Simulation summary

Task: estimate the ωB97M-V/SMD//B3LYP-D4 result for the aqueous cleavage of the Si-N bond of Si(NHSiH3)2(OH)-NHSiH3 (a cluster model of silicon nitride) by H2F3⁻ (3 further explicit waters, etchant at 1 mol/L, associative path) (remark: this method missed its lab check; in ωB97M-V/SMD it lies below a neighboring minimum, so is no barrier from that side).
Answer: ΔG of TS2 vs. separated reactants (Si–N cleavage, 25 °C) 0.3 kJ/mol